r2SCAN predicts that Na₂Ga₂GeO₆ in C2/m, #12 has a formation energy from the elements of -2.00 eV atom⁻¹.